Nb4Ru4C3N (space group I4mm) / GAM (remark: doubtful: the cell and its end members may not have kept one structure) / mixing energy relative to NbRuN and NbRuC in the P4/nmm structure: 0.458 meV atom⁻¹